Computed values

At the DFT-PBEsol level, KYSe2 (R-3m, #166) shows a crystallographic density Dx of 4.217 g/cm^3, an average distance from each atom to its closest neighbor of 2.960 Å, a unit-cell parameter a of 4.147 Å, a cell length c of 22.68 Å and a mean distance d_avg of the 6 nearest atoms from the Y site of 2.859 Å.
At the r2SCAN+D3(BJ) level, C7H7NO2Te4 (P2_1/c, #14) shows a crystallographic density Dx of 3.534 g/cm^3, an average distance from each atom to its closest neighbor of 1.323 Å, a unit-cell parameter a of 6.807 Å, a unit-cell parameter b of 4.248 Å, a cell length c of 42.09 Å and a lattice angle β of the conventional cell of 90.79 deg.
According to DFT-PBEsol, CdGeP2 (Cm) has a crystallographic density Dx of 4.504 g/cm^3, an average distance from each atom to its closest neighbor of 2.361 Å, a unit-cell parameter a of 6.961 Å, a unit-cell parameter b of 3.997 Å, a cell length c of 6.946 Å and a lattice angle β of the conventional cell of 109.6 deg. Measurements on CdGeP2 (chalcopyrite, I-42d) find a density of 4.626 g/cm³ (single crystal, directly measured density).
At the DFT-r2SCAN level, YPt3B2 (P6/mmm, #191) shows a crystallographic density Dx of 13.69 g/cm^3, an average distance from each atom to its closest neighbor of 2.424 Å, a unit-cell parameter a of 5.407 Å, a cell length c of 3.335 Å and a mean distance d_avg of the 4 nearest atoms from the Pt site of 2.284 Å.
At the DFT-PBEsol level, FeCo9Zn2 (P4/mmm, #123) shows a crystallographic density Dx of 9.102 g/cm^3, an average distance from each atom to its closest neighbor of 2.477 Å, a unit-cell parameter a of 3.532 Å, a cell length c of 10.48 Å and a mean distance d_avg of the 12 nearest atoms from the Co site of 2.489 Å.
According to DFT-r2SCAN, CaFePtSi2 (I-4m2, #119) has a crystallographic density Dx of 7.165 g/cm^3, an average distance from each atom to its closest neighbor of 2.507 Å, a unit-cell parameter a of 4.015 Å, a cell length c of 9.984 Å and a mean distance d_avg of the 4 nearest atoms from the Fe site of 2.358 Å.
At the DFT-r2SCAN level, NaCa3Ta2O9 (P-3m1) shows a crystallographic density Dx of 5.484 g/cm^3, an average distance from each atom to its closest neighbor of 2.104 Å, a unit-cell parameter a of 5.673 Å, a cell length c of 7.053 Å and a mean distance d_avg of the 12 nearest atoms from the Ca site of 2.860 Å.
At the DFT-HSE06 level, BaSrLaBiO6 (Cm, #8) shows a crystallographic density Dx of 6.770 g/cm^3, an average distance from each atom to its closest neighbor of 2.227 Å, a unit-cell parameter a of 10.53 Å, a unit-cell parameter b of 6.149 Å, a cell length c of 6.164 Å and a lattice angle β of the conventional cell of 124.7 deg.
According to DFT-r2SCAN, WCrMn (Imma) has a crystallographic density Dx of 12.87 g/cm^3, an average distance from each atom to its closest neighbor of 2.482 Å, a unit-cell parameter a of 4.685 Å, a unit-cell parameter b of 4.809 Å, a cell length c of 6.659 Å and a mean distance d_avg of the 6 nearest atoms from the Mn site of 2.378 Å.
According to DFT-HSE06, SnZn4S3Se2 (Imm2) has a crystallographic density Dx of 4.479 g/cm^3, an average distance from each atom to its closest neighbor of 2.430 Å, a unit-cell parameter a of 3.954 Å, a unit-cell parameter b of 3.999 Å, a cell length c of 29.74 Å and a mean distance d_avg of the 4 nearest atoms from the Sn site of 2.834 Å.
According to DFT-r2SCAN, TaRhAl5 (P4/mmm) has a crystallographic density Dx of 6.201 g/cm^3, an average distance from each atom to its closest neighbor of 2.578 Å, a unit-cell parameter a of 4.132 Å, a cell length c of 6.569 Å and a mean distance d_avg of the 12 nearest atoms from the Ta site of 2.846 Å.
At the DFT-r2SCAN level, Ru5Al2In (Cmmm, #65) shows a crystallographic density Dx of 9.711 g/cm^3, an average distance from each atom to its closest neighbor of 2.626 Å, a unit-cell parameter a of 6.140 Å, a unit-cell parameter b of 8.676 Å, a cell length c of 4.328 Å and a mean distance d_avg of the 12 nearest atoms from the Ru site of 2.785 Å.
At the DFT-r2SCAN level, MnRu (Imma, #74) shows a crystallographic density Dx of 9.418 g/cm^3, an average distance from each atom to its closest neighbor of 2.590 Å, a unit-cell parameter a of 3.030 Å, a unit-cell parameter b of 4.199 Å, a cell length c of 8.646 Å and a mean distance d_avg of the 8 nearest atoms from the Mn site of 2.625 Å.
According to DFT-HSE06, ordered CdSi0.5Ge0.5O3 (R-3, #148) (R-3 order with 0% unlike pairs) has a crystallographic density Dx of 6.437 g/cm^3, an average distance from each atom to its closest neighbor of 1.908 Å, a unit-cell parameter a of 4.992 Å and a cell length c of 30.23 Å.
According to DFT-r2SCAN, KHTeO3 (P-1) has a crystallographic density Dx of 3.630 g/cm^3, an average distance from each atom to its closest neighbor of 1.671 Å, a unit-cell parameter a of 5.601 Å, a unit-cell parameter b of 6.586 Å, a cell length c of 6.671 Å and a mean distance d_avg of the 3 nearest atoms from the Te site of 1.910 Å.
According to rev-vdW-DF2, HfWVTe6 (P3m1, #156) has a crystallographic density Dx of 8.210 g/cm^3, an average distance from each atom to its closest neighbor of 2.777 Å, a unit-cell parameter a of 3.729 Å, a cell length c of 19.80 Å and a mean distance d_avg of the 6 nearest atoms from the W site of 2.766 Å.
At the DFT-r2SCAN level, K2HfRuO6 (Fm-3m, #225) shows a crystallographic density Dx of 5.961 g/cm^3, an average distance from each atom to its closest neighbor of 2.113 Å, a unit-cell parameter a of 7.967 Å and a mean distance d_avg of the 6 nearest atoms from the Hf site of 2.065 Å.
According to DFT-r2SCAN, yttrium sesquioxide (Y2O3) (Pbcn, #60) has a crystallographic density Dx of 5.318 g/cm^3, an average distance from each atom to its closest neighbor of 2.235 Å, a unit-cell parameter a of 8.323 Å, a unit-cell parameter b of 5.764 Å, a cell length c of 5.879 Å and a shortest interatomic distance involving Y of 2.232 Å. Measurements on Y2O3 (cubic, Ia-3) find a density of 5.03 g/cm³ (theoretical density).
According to DFT-r2SCAN, CaNiSi2 (P6_3/mmc, #194) has a crystallographic density Dx of 3.736 g/cm^3, an average distance from each atom to its closest neighbor of 2.492 Å, a unit-cell parameter a of 3.857 Å, a cell length c of 10.69 Å and a shortest interatomic distance involving Ni of 2.321 Å.
At the DFT-r2SCAN level, Hf6ZnBi2 (P-62m, #189) shows a crystallographic density Dx of 13.19 g/cm^3, an average distance from each atom to its closest neighbor of 2.841 Å, a unit-cell parameter a of 7.653 Å, a cell length c of 3.858 Å and a d_avg (Hf site to first-shell neighbours) of 3.151 Å.
According to DFT-PBEsol, WZnGa2 (I-4m2, #119) has a crystallographic density Dx of 11.15 g/cm^3, an average distance from each atom to its closest neighbor of 2.599 Å, a unit-cell parameter a of 3.676 Å, a cell length c of 8.568 Å and a mean distance d_avg of the 12 nearest atoms from the Ga site of 2.748 Å.
At the rev-vdW-DF2 level, HI3 (P2_1/m, #11) shows a crystallographic density Dx of 4.367 g/cm^3, an average distance from each atom to its closest neighbor of 2.198 Å, a unit-cell parameter a of 5.756 Å, a unit-cell parameter b of 4.360 Å, a cell length c of 11.87 Å and a lattice angle β of the conventional cell of 103.0 deg.
According to DFT-r2SCAN, B2 iron monosilicide (-1.5% uniaxial strain along [001]) has a crystallographic density Dx of 6.934 g/cm^3, an average distance from each atom to its closest neighbor of 2.355 Å, a minimum first-shell coordination distance d_min of Si of 2.355 Å, a longest Si–X distance (X = first-shell neighbor) of 2.355 Å and an average strain perpendicular to the loading direction of 0.339 %. Experimentally, unstrained FeSi (fersilicite, P213) has a density of 6.18 g/cm³ (calculated from unit cell, X-ray density).
At the HSE06+D3 level, C4H10N4Se2 (P2_1/c, #14) shows a crystallographic density Dx of 2.144 g/cm^3, an average distance from each atom to its closest neighbor of 1.154 Å, a unit-cell parameter a of 4.940 Å, a unit-cell parameter b of 6.093 Å, a cell length c of 14.64 Å and a lattice angle β of the conventional cell of 107.0 deg.
According to DFT-PBEsol, Fe2RuMn3Ni2 (R3m, #160) (remark: doubtful) has a crystallographic density Dx of 9.438 g/cm^3, an average distance from each atom to its closest neighbor of 2.449 Å, a unit-cell parameter a of 2.493 Å, a cell length c of 48.54 Å and a mean distance d_avg of the 12 nearest atoms from the Ru site of 2.527 Å.
At the DFT-r2SCAN level, Pd4Cu5 (C2/m, #12) shows a crystallographic density Dx of 10.41 g/cm^3, an average distance from each atom to its closest neighbor of 2.610 Å, a unit-cell parameter a of 8.386 Å, a unit-cell parameter b of 3.724 Å, a cell length c of 7.997 Å and a lattice angle β of the conventional cell of 108.2 deg.
According to DFT-r2SCAN, Sr2LuFeO6 (Fm-3m, #225) (-1% biaxial strain in the (001) plane) (remark: not the ground state) has a crystallographic density Dx of 6.667 g/cm^3, an average distance from each atom to its closest neighbor of 2.059 Å, a minimum first-shell coordination distance d_min of Lu of 2.118 Å, a longest Lu–X distance (X = first-shell neighbor) of 2.145 Å and an out-of-plane strain ε⊥ for the (001) orientation of 0.569 %.
According to DFT-PBEsol, Nb3CrC2N2 (P3m1, #156) (spins alternating (10-10) planes) has a crystallographic density Dx of 7.886 g/cm^3 and an average distance from each atom to its closest neighbor of 2.129 Å.
At the DFT-r2SCAN level, FeZrF6 (P4/mmm, #123) (P4/mmm order with 33% unlike pairs) shows a crystallographic density Dx of 3.204 g/cm^3 and an average distance from each atom to its closest neighbor of 2.012 Å.
According to DFT-r2SCAN, PdHgCu3 (C2/c, #15) has a crystallographic density Dx of 11.86 g/cm^3, an average distance from each atom to its closest neighbor of 2.622 Å, a unit-cell parameter a of 4.524 Å, a unit-cell parameter b of 14.07 Å, a cell length c of 4.530 Å and a lattice angle β of the conventional cell of 104.8 deg.
According to DFT-PBEsol, U2NiHgSn2 (P-6m2, #187) has a crystallographic density Dx of 13.09 g/cm^3, an average distance from each atom to its closest neighbor of 2.753 Å, a unit-cell parameter a of 4.918 Å, a cell length c of 5.892 Å and a mean distance d_avg of the 11 nearest atoms from the Hg site of 3.103 Å.
At the DFT-r2SCAN level, Ag3Sn (P6_3/mmc, #194) shows a crystallographic density Dx of 9.723 g/cm^3, an average distance from each atom to its closest neighbor of 2.957 Å, a unit-cell parameter a of 6.017 Å, a cell length c of 4.819 Å and a shortest interatomic distance involving Sn of 2.992 Å. Experiment gives Ag3Sn (P63/mmc) a = 2.98 Å (hcp). Experiment gives Ag3Sn (Cu3Ti type (oP8), Pmmn) a density of 9.93 g/cm³.